Calculations on Cl-for-Si substitution at the (113) twin interface in TiSi2 with the C54 structure (most stable site, one solute atom per 0.72 nm², with a the shortest axis and c the longest) with DFT (r2SCAN) yield a shortest Cl-Ti distance from the solute of 2.53 Å, a shortest Cl-Si distance from the solute of 2.71 Å, a QTAIM charge of the Cl solute of -0.77 e and a Voronoi volume of the Cl solute of 17.1 Å^3.